First-principles data

Within r2SCAN shifted to the HSE06 gap, Mg4ReN5 (I4) is found to have a refractive index at 589 nm (across c) of 3.72 and a refractive index at 589 nm (along c) of 2.82.
C13H11FeNO (P-1) was studied in r2SCAN+rVV10, where its electrons per atom (filled shells, N 2p) equals 3.5, its band centre from the valence band top (filled shells, N 2p) equals -3.71 eV, its electrons per atom (filled shells, H 1s) equals 0.7, its band centre from the valence band top (filled shells, H 1s) equals -6.44 eV, its electrons per atom (filled shells, Fe 3d) equals 6.7 and its band centre from the valence band top (filled shells, Fe 3d) equals -0.57 eV.